Compound	Symmetry	Method	Remark	Minimum optical phonon frequency ω_min at the Γ point (imaginary modes negative) [1/cm]
Mg3SSe2	Imm2	DFT-LDA	doubtful	38.91